DFT results

We ran HSE06 on a neutral Si vacancy defect in TaTi₅C₄Si₂ in P3̄m1 (48-atom simulation cell) and found that its density of states within about 0.4 eV of the Fermi level is 0.294 states/eV per atom.
We ran r²SCAN+rVV10 on Zr at the Ni position in Ni₃In in Pm3̄m (substitution level 1/24) and found that its density of states within about 0.4 eV of the Fermi level is 0.826 states/eV per atom, its spin polarisation near the Fermi level is -29.59 %, its net spin moment of the cell is 3.624 μB and its largest spin moment on one atom is 0.479 μB.
When a neutral Au interstitial in Au12AgZn3 in P4/mmm (32-atom cell) is calculated with r2SCAN (remark: doubtful), the density of states within about 0.4 eV of the Fermi level is 0.255 states/eV per atom.
When BC₂V₆ in R3̄ is calculated with HSE12s, the density of states within about 0.4 eV of the Fermi level is 0.471 states/eV per atom.
We ran r2SCAN on Ti at the Nb position (site 1 of 4) in Nb₂W₂CN₃ in P3m1 (25% Ti doping) and found that its density of states within about 0.4 eV of the Fermi level is 0.220 states/eV per atom.
We ran HSE06 on C at the O position (site 8 of 9) in Ti₅O₉ in P1̄ (substitution level 1/18) (remark: doubtful: the cell isn't fully relaxed) and found that its density of states within about 0.4 eV of the Fermi level is 0.006 states/eV per atom, its net spin moment of the cell is 2 μB and its largest spin moment on one atom is 0.701 μB.
We ran r2SCAN on La₃CBi in Pm3̄m and found that its density of states within about 0.4 eV of the Fermi level is 0.702 states/eV per atom, its shear modulus (Hill average) is 39.52 GPa, its Young's modulus (Hill average) is 98.41 GPa, its elastic constant C11 is 130.8 GPa, its elastic constant C12 is 31.13 GPa and its elastic constant C44 is 33.83 GPa.
When a neutral C interstitial in Mg2Rh2Si in P4/mbm (40-atom cell) is calculated with MS2, the density of states within about 0.4 eV of the Fermi level is 0.301 states/eV per atom.
We ran r2SCAN on PdPt₃Ni₄Ge₂Ti₂ in I4mm (remark: doubtful: the average over energy may be far from the value at the Fermi level itself, and can even change the other way) and found that its density of states within about 0.4 eV of the Fermi level is 0.449 states/eV per atom.
We ran vdW-DF3-opt1 on TaCoTe₂ in P2₁/c and found that its density of states within about 0.4 eV of the Fermi level is 0.710 states/eV per atom.
We ran r²SCAN+D3(BJ)-ATM on As at the S position in 1T-NbS₂ (substitution level 1/18) and found that its density of states within about 0.4 eV of the Fermi level is 0.517 states/eV per atom.
We ran PBEsol on Pd₂MnTe₄ in I4₁/amd and found that its density of states within about 0.4 eV of the Fermi level is 0.657 states/eV per atom, its spin polarisation near the Fermi level is -11.71 % and its largest spin moment on one atom is 3.002 μB.
When PtNi₆ in R3̄ is calculated with N12, the density of states within about 0.4 eV of the Fermi level is 1.561 states/eV per atom, the spin polarisation near the Fermi level is -55.35 % and the largest spin moment on one atom is 0.593 μB.
We ran TM on C15 NbCr₂ in Fd3̄m and found that its density of states within about 0.4 eV of the Fermi level is 1.085 states/eV per atom.
When Co at the Cu position in LuCuAs₂ in P4/nmm (substitution level 1/8) is calculated with r²SCAN+rVV10, the density of states within about 0.4 eV of the Fermi level is 0.249 states/eV per atom, the spin polarisation near the Fermi level is -12.81 %, the net spin moment of the cell is 2.284 μB and the largest spin moment on one atom is 1.874 μB.
When Sr at the La position in LaGa₂Al₂ in I4/mmm (substitution level 1/9) is calculated with r²SCAN+SOC, the density of states within about 0.4 eV of the Fermi level is 0.411 states/eV per atom.